Simulation summary

Compound & Symmetry & Method & Formation enthalpy [eV atom⁻¹] \\
\hline
Nb1 O4 Sc1 & I4$_{1}$/a & HSE06 & -3.18 \\
Bi2 F4 S1 & R3m & r2SCAN+rVV10 & -2.09 \\